compound & method & minimum Mo–Mo separation [Å] \\
\hline
Σ85 (13 1 0)[001] symmetric tilt grain boundary in bcc Mo & DFT (r2SCAN) & 2.55 \\